crystal	symmetry	method	max. longitudinal piezo coefficient e [C/m²]	maximum d33 over all directions [pC/N]	largest shear piezoelectric modulus d [pC/N]	absolute value of the hydrostatic piezoelectric charge coefficient [pC/N]	maximum g33 over all directions [mV m/N]	largest electromechanical coupling k_t² [%]
GeS2	I-42d	DFT (r2SCAN)	0.06	2.3	12.3	0.0	32.2	0.1